First-principles data

HSE06 on r2SCAN geometries predicts that an In atom (bonded to 5 O; to 6 O without the defect; 2.35 Å from the defect) at an O vacancy holding one H (charge +1; as H on metal; the missing O was bonded to 3 In; nearest metals In at 2.0 Å, In at 2.3 Å, In at 2.3 Å, Zn at 3.0 Å and In at 3.4 Å) in amorphous ternary oxide containing indium and zinc in a mole ratio of 5 to 1 (remark: such values missed their lab check, which had only other elements; a learned potential made the glass) has a ¹¹⁵In C_Q of -322 MHz.